First-principles data

Crystal & Space group & Case & Theory & Mean atomic volume [Å³/atom] \\
\hline
orthorhombic InBiS$_2$Te & No. 44 & at 2 GPa & PBE & 31 \\